First-principles data

At the r2SCAN+rVV10 level, the Ga2O3(01-12) [R-3c]/BAs(110) [F-43m] interface shows an ideal work of separation (W_sep) of 2.01 J/m², a shortest interatomic distance across the interface of 1.43 Å and an interface dipole barrier of -1.48 eV.
At the r2SCAN+rVV10 with HSE06 band edges level, Ti(0001) [P6_3/mmc] on an YScO3(100) [Pnma] substrate (remark: this method failed a lab check: a barrier's change between two metals on one substrate) shows an E_c − E_F at the interface of 1.54 eV and an E_F − E_v at the interface of 4.76 eV.